ordered Hf0.5Zr0.5O2 [Pc], Y substitutional on Zr adjacent to a W substitutional on Hf, an ordered alloy, in its lowest form at each charge
functional: HSE06
remark: it may have changed its form; not checked against measurements
strain-induced shift in formation energy under +2% in-plane biaxial strain on (001), q = +1, E_F = E_VBM: -259 meV

alpha-quartz SiO2 [P3221], Zr on Si's site next to interstitial O, in its lowest form at each charge
functional: HSE06
remark: depends on the cell's size; it may have changed its form; not checked against measurements
strain-induced shift in formation energy under +2% in-plane biaxial strain on (001), q = -2, E_F = E_VBM: -404 meV